Computed values

When interstitial Mo in 4H-SiC (space group P63mc) (4H polytype, charge +2, spin 1, about Cs symmetry, nucleus: C with 4 Si at 1.85 to 2.04 Å and 1 Mo at 2.17 Å, 2.17 Å from the atom with the most spin, mean of 2 alike) is calculated with HSE06 (remark: the ground state is unsure), the ¹³C hyperfine tensor eigenvalue with the smallest absolute value is -3.52 MHz, the middle principal component of the carbon-13 HFC tensor (ordered by magnitude) is -4.37 MHz, the largest-magnitude principal value of the ¹³C hyperfine tensor is 9.59 MHz and the core contribution to A_iso(¹³C) is -5.34 MHz.
We ran HSE06 on Ag at a substitutional site (Ag(C)) in diamond (C) (charge 0, spin 3/2, about Td symmetry, nucleus: C with 4 C at 1.49 to 1.56 Å, 2.58 Å from the atom with the most spin, mean of 12 alike) and found that its ¹³C hyperfine tensor eigenvalue with the smallest absolute value is -4.25 MHz, its middle principal component of the carbon-13 HFC tensor (ordered by magnitude) is -5.47 MHz, its largest-magnitude principal value of the ¹³C hyperfine tensor is -6.36 MHz and its core contribution to A_iso(¹³C) is 0.45 MHz.